DFT results

crystal  method  remark  work of separation [J/m^2]
the (01-12) twin boundary in corundum Al2O3  DFT-r2SCAN  not checked against measurements  3.14